Computed values

Q: What does optB88-vdW//rev-vdW-DF2 give for SiI$_2$N(CH$_3$)$_2$ adsorbed on the Si-terminated (10$\bar{1}$1) surface of hexagonal MoSi$_2$ (remark: the same calculation in rev-vdW-DF2 missed its lab check)?
A: The E$_f$ vs. CH$_4$(g), NH$_3$(g), SiH$_4$(g), HI(g) and H$_2$(g) is -1.62 eV.

Q: What does HSE06 on r2SCAN geometries give for an In atom (bonded to 6 O; 3.83 Å from the defect) (the lower in coupling of 2 such) at an O vacancy holding one H (charge +1; as H on metal; the missing O was bonded to 2 In and 1 Zn; nearest metals In at 2.0 Å, In at 2.1 Å, Zn at 2.2 Å, Zn at 3.1 Å and Ga at 3.2 Å) in amorphous InGaZnO4 of low density (5.24 g/cm³) (remark: such values missed their lab check, which had only other elements; a learned potential made the glass; the sign means little, as η is near 1)?
A: The indium-115 quadrupolar coupling C_Q is -85 MHz.

Q: What does B2GP-PLYP-D3(BJ)//ωB97X-D3(BJ) give for the gas-phase electron-impact dissociative ionization InCl(AsH$_3$) + e⁻ → Cl⁺ + In(AsH$_3$) + 2e⁻ (remark: not checked against measurements)?
A: The 0 K thermochemical threshold energy is 17.38 eV.

Q: What does r2SCAN-D4//ωB97X-D3(BJ) give for F atom elimination from C$_2$H$_5$F upon gas-phase electron capture to leave the C$_2$H$_5$⁻ anion (parent molecule: fluoroethane) (remark: not checked against measurements)?
A: The 0 K thermochemical threshold energy is 5.07 eV.

Q: What does rev-vdW-DF2 give for *SiF$_2$I → *SiFI + *F on the Ni/Si-terminated NiSi(111) facet?
A: The Si–F distance in the transition state, breaking bond is 2.15 Å, the imaginary frequency of the transition state (magnitude, rigid slab) is 117 cm^-1, the transition-state net Bader charge of the adsorbate is -0.45 e and the zero-point energy contribution to the forward activation barrier is -0.02 eV.

Task: estimate the HSE06 on r2SCAN geometries result for a single Ru atom inserted into an amorphous SiCN:H network with 21 at.% H (defect charge +2, E$_F$ at mid-gap, mean over cells (lowest-energy site in each)) (remark: not checked against measurements; the glass is a bond-switching model; charge or spin leaves the guest in some cells; the guest binds to a flaw of the glass in some cells; the glass settled further in some cells; this method may prefer other sites).
Answer: solution energy (atomic Ru reference) -2.49 eV

Task: estimate the r2SCAN-D4//ωB97X-D3(BJ) result for the reaction RhOCl(g) → RhO(g) + Cl(g) (remark: not checked against measurements).
Answer: bond dissociation energy (BDE) at 0 K 3.48 eV

Q: What does HSE06 give for substitutional Mo on the Hf site in freestanding 1T-HfS$_2$ monolayer (remark: not checked against measurements)?
A: The formation energy when neutral (from bcc Mo and hcp Hf) is 4.01 eV.

Task: estimate the r2SCAN+rVV10 result for TaCl5 adsorbed on amorphous SiO2 with 4.1 Si-CH3 per nm² (coverage 0.69 per nm², intact) (remark: one small patch, and a learned potential made the glass).
Answer: sum of the net atomic Bader charges over the adsorbate -0.03 e and adsorption-induced vacuum level shift 0.53 eV

Task: estimate the optB86b-vdW result for a 5-layer stack of MoS2 in AbA CaC AbA BcB CbC stacking (site order: bottom to top, uppercase = anion) (remark: not checked against measurements).
Answer: lattice constant (fixed at the monolayer value) 3.161 Å, per-interface interlayer cohesive energy 25.26 meV/Å², potential step (top vacuum minus bottom vacuum) -59.6 mV and 2D electric polarization along the upward surface normal -0.528 pC/m

Q: What does r²SCAN give for TiSi$_2$ (Fddd) (C54 structure, axes b < a < c, in biaxial tension in (010), equal strains in the plane, free along its normal) (remark: not checked against measurements; in r2SCAN an instability sets in before the peak)?
A: The theoretical biaxial strength at the first true-stress peak is 20.6 GPa, the biaxial engineering strain at peak stress is 14 % and the ideal strength normalized by the biaxial modulus is 0.053.

Task: estimate the PBEsol ΔSCF on HSE06 geometries result for a Si atom (bonded to 3 N at 1.74 to 1.79 Å and 1 Si at 2.29 Å; 1.5 Å from the defect's centre; 3.4 Å into the amorphous Si3N4 from the interface at the Ga face (0001) of GaN) at an N vacancy (charge +1; 3.7 Å into the amorphous Si3N4 from the interface at the Ga face (0001) of GaN) in a stack of Si$_3$N$_4$/GaN (polar faces) (remark: atoms' shifts narrowly missed their lab check; one small model of the interface; includes a wider rearrangement of the stack; the frozen core made Si's shifts 12% too large in test molecules).
Answer: Si 2p chemical shift from the average binding energy in the bulk-like region of the amorphous Si$_3$N$_4$ in the absence of the defect -0.54 eV, Si 2p binding energy shift due to initial-state effects, relative to the line averaged over the interior of the amorphous Si$_3$N$_4$ before the defect is introduced -0.32 eV and final-state contribution to the Si 2p core-level shift relative to the mean line inside defect-free amorphous Si$_3$N$_4$ -0.22 eV

Task: estimate the r2SCAN+rVV10 result for a free-standing HfO$_2$ slab (parent phase: monoclinic P21/c, orientation: ($\bar{1}$11), cation layers: 5) (both surfaces substituted, each with 1 × (3 O → 2 N) per 44 Å²) (remark: not checked against measurements).
Answer: mean cation Bader charge Q$_B$ in cation layer 1 from the surface, averaged over the upper and lower faces 2.51 e, mean cation Bader charge Q$_B$ in cation layer 2 from the surface, averaged over the upper and lower faces 2.65 e and mean cation Bader charge Q$_B$ in cation layer 3 from the surface, averaged over the upper and lower faces 2.66 e

Task: estimate the RPBE//rev-vdW-DF2 result for *Sc(C$_2$H$_5$)I$_2$ → *Sc(C$_2$H$_4$)I$_2$ + *H on the Al/Sc-terminated Al$_3$Sc(111) facet (remark: the barrier may be too low, as DFT didn't follow the whole path).
Answer: activation energy (E$_a$) relative to the adsorbed reactant state 0.81 eV

Q: What does rev-vdW-DF2 give for Ti(cyclo[CCHCHCHCH])Cl3 adsorbed on Al-terminated Al3Ti(110)?
A: The Bader net charge Q$_{ads}$ is -2.24 e, the ΔΦ$_{ads}$ at an area of 1.4 nm² per adsorbate is 0.25 eV and the highest unscaled harmonic adsorbate frequency ω$_{max}$ is 3126 cm^-1.

Task: estimate the harmonic transition-state theory on RPBE//rev-vdW-DF2 result for the splitting of adsorbed CH$_3$CC into adsorbed CH$_2$CC and one hydrogen adatom on the nitrogen-terminated (10$\bar{1}$1) plane of epsilon-phase TaN.
Answer: decadic logarithm of the forward rate coefficient in s⁻¹ at 200 °C 8.5, decadic logarithm of the forward rate coefficient in s⁻¹ at 300 °C 9.3, decadic logarithm of the forward rate coefficient in s⁻¹ at 400 °C 9.8 and log10(k$_{rev}$/s⁻¹) at 300 °C, per site at unit coverages 2.1

Q: What does r²SCAN give for Ce-substituted β-Ga$_2$O$_3$ (C2/m, Ce on Ga sites, Ce/(Ce+Ga) = 4.17 at.%, 1.6×10²¹ cm⁻³) (periodically repeated neutral dopants, site with 6 O neighbors and point symmetry m, r2SCAN lattice constants of the pristine host, no SOC) (remark: not checked against measurements; dopant states pin the Fermi level, so the carrier count is an estimate)?
A: The band velocity relative to the undoped band's (corrected for the array's band folding, conduction band, at the level that 0.5 electrons per dopant would reach) is 0.99, the spectral weight kept by the unfolded band (conduction band, at the level that 0.5 electrons per dopant would reach) is 90 %, the share of the band on Ce (conduction band, at the level that 0.5 electrons per dopant would reach) is 2.4 % and the share of the band on the replaced atom before doping (conduction band, at the level that 0.5 electrons per dopant would reach) is 2.2 %.

Task: estimate the PBEsol ΔSCF on HSE06 geometries result for a Hf atom (bonded to 8 O at 2.05 to 2.63 Å; 2.4 Å into the amorphous HfO2 from the interface) in a stack of a-HfO$_2$/a-In$_2$O$_3$ stack (remark: atoms' shifts narrowly missed their lab check; one small model of the interface; the frozen core made Hf's shifts 21% too large in test molecules).
Answer: hafnium 4f binding energy minus its average over the interior of the amorphous HfO$_2$ layer -0.43 eV, ΔE$_B$(Hf 4f, initial state) relative to the amorphous HfO$_2$ interior mean -0.36 eV and final-state (relaxation) component of the Hf 4f chemical shift referenced to the mean peak position inside the amorphous HfO$_2$ -0.07 eV

Q: What does rev-vdW-DF2 give for the reaction BH3* → BH2* + H* on Rh(111) precovered with 1.3 acac per nm² (1.57 nm² cell, acac: acetylacetonate) (remark: this method missed its lab check on clean surfaces' barriers; a bond is so stretched that an adsorbate may be little more than its pieces)?
A: The E$_a$ of the reverse step, with the products adsorbed apart as the reference is 0.23 eV.

Task: estimate the r2SCAN+rVV10 result for the reaction Si-N + H2O → Si-OH + H-N of one molecule with one Si-N bond in amorphous Si2N2O (at one 1.75 Å bond picked as typical, with the attacked Si bonded to 4 N, and the leaving N to 3 Si at angles of 90° and 151° to the bond) (remark: barely checked against measurements; a learned potential made the glass; other bonds change too; probably about 0.2 eV too low, to judge by coupled cluster on molecules; includes the molecule's move from another atom, where it may react more easily).
Answer: barrier to reaction from the molecule's energetically most favourable state beside the bond 2.34 eV

Task: estimate the r2SCAN+rVV10 result for polar Pca2₁ ZrO$_2$ with cation-site fractions of 6.25% In and 6.25% Ta (fully relaxed Zr$_{28}$In$_2$Ta$_2$O$_{64}$ supercell, one special quasi-random structure).
Answer: mean Z* of In 3.70 e, mean Z* of Zr 5.38 e, mean Z* of Ta 6.28 e and mean Z* of O -2.66 e

Q: What does RPBE give for C on Si's site in YSi (Cmcm) (remark: not checked against measurements)?
A: The E$_f$ − E$_f$,min for C sites, Y-rich limit bounded by zero native defect formation energy is 0.00 eV, the E$_f$ − E$_f$,min for C sites, Si-rich limit bounded by zero native defect formation energy is 2.44 eV and the formation energy above that of the most favorable C site, for chemical potentials at the middle of their allowed range is 0.83 eV.

Task: estimate the r2SCAN+rVV10 result for wurtzite AlN with Ca on 4.17% of the cation sites and Ge on 4.17% of the cation sites (stress-free, one quasi-random Al44Ca2Ge2N48 cell).
Answer: unit-cell volume per cation site 21.27 Å^3, axial ratio c/a 1.601 and ⟨u⟩ 0.3819

Q: What does LAK on r2SCAN geometries give for a Zn atom (neighbours O at 1.90, 1.96 and 2.03 Å; H at 1.66 Å; nearest metal Zn at 2.71 Å; 1.66 Å from the defect) at interstitial H (charge -1; as H on metal; nearest metals Zn at 1.7 Å, Zn at 1.9 Å, In at 2.5 Å, Zn at 2.6 Å and Zn at 2.7 Å) in amorphous In-Zn oxide (In:Zn = 1:5) (remark: such values missed their lab check; a learned potential made the glass; usually not the lowest form at this charge)?
A: The electric quadrupole interaction constant C_Q(⁶⁷Zn) is -25.3 MHz and the EFG asymmetry parameter η is 0.83.

Q: What does PBEsol give for monoclinic (P21/c) ZrO2 with Sc on 6.25% of the cation sites and compensating vacancies on 1.56% of the O sites (clamped to the polar phase's (111) plane at +2% biaxial strain, in its own lowest orientation, one quasi-random Zr30Sc2O63 cell) (remark: not checked against measurements)?
A: The total energy relative to the ferroelectric orthorhombic (Pca2_1) film is -13.8 meV per formula unit.

Task: estimate the RPBE on rescaled rev-vdW-DF2 geometries result for Ge_Co in CoAl(110) (Al/Co-terminated, site depth 0.2 Å) (remark: the same calculation in rev-vdW-DF2 missed its lab check on pure metals).
Answer: substitution energy ΔE$_{sub}$ (Ge source: solid Ge, Co sink: bulk ferromagnetic Co) 0.21 eV and segregation energy E$_{seg}$ with respect to the same type of site at a depth of 4.1 Å (negative if this site is favoured) -2.41 eV

Q: What does HSE06-D3(BJ)//r2SCAN+rVV10 give for the reaction Zr(Me2amd)* + 3 F* → Zr vacancy + ZrF3(Me2amd)(g) (Me2amd = N,N'-dimethylacetamidinate) at a top Zr atom (originally bonded to already come out onto the surface, 6.4 Å from its site, and has 6 F) on fluorinated m-ZrO$_2$($\bar{1}$11), F areal density 18.0 × 10¹⁴ cm⁻² (rebuilt surface, 1.33 nm² simulation cell) (remark: not checked against measurements; includes a rearrangement of the surface; the surface has many rebuilt forms, and lower ones may exist; the surface is metastable, as it has a lower form)?
A: The E$_{des}$(etch product) is 3.03 eV.

Task: estimate the PBEsol result for the band of the antisymmetric Si-N stretch of NH bonded to two Si (one mode per cell) at the reacting site after the step N-H* + SiMe2(NMe2)2 → N-SiMe2(NMe2)* + HNMe2 on β-Si$_3$N$_4$(0001) surface terminated with 6.0 NH$_2$ and 6.0 NH per nm² (cell covering 1.5 square nanometres) (remark: not checked against measurements; the product may have lower forms; rough, from few k-points).
Answer: in-plane IR intensity per cell (x + y) 82 km/mol

Task: estimate the r2SCAN+rVV10 result for an isolated Ir adatom at an Al-alloyed B-type step edge on Ir(111) (Al in alternate edge sites) (remark: this method missed its lab check on barriers; the adatom is metastable, as it's lower once it enters or rearranges the surface; the added element's arrangement is assumed).
Answer: upper-terrace diffusion barrier (hopping) 0.308 eV, edge-diffusion activation barrier at the lower step edge (hop mechanism) 0.868 eV, ES barrier for descent by hopping, E$_{saddle}$(step) − E$_{saddle}$(terrace) 0.103 eV and Ehrlich–Schwoebel barrier for exchange (step-descent saddle energy minus terrace saddle energy) -0.647 eV

Q: What does r²SCAN give for F interstitial at the interstitial-type Frank partial dislocation in Si (Fd$\bar{3}$m) (Burgers vector 1/3⟨111⟩, line along ⟨110⟩, fault plane (111), core structure: 5/7 ring, with every atom fourfold, one defect per 15.4 Å of line) (remark: not checked against measurements)?
A: The (+1/-1) transition level above the bulk valence band maximum for the defect in bulk material is 0.56 eV.

Q: What does r²SCAN give for O on C's site at the single Shockley stacking fault (4,2) on (0001) in SiC (P63mc) (6H polytype, Zhdanov numbers counted towards the Si face, charge 0) (remark: not checked against measurements; a lower structure may be missing)?
A: The segregation energy at the site closest to the fault plane (negative = bound) is -0.022 eV and the segregation energy at the lowest-energy site near the fault (negative = bound) is -0.230 eV.

Q: What does PBEsol give for B-doped wurtzite AlN with B on 8.33% of cation sites ((0001)-oriented film at -2% biaxial strain, single Al$_{44}$B$_4$N$_{48}$ special quasirandom structure, lowest unconstrained polarization-switching path found for 48 formula units) (remark: not checked against measurements)?
A: The polarization switching barrier is 91.2 meV per formula unit.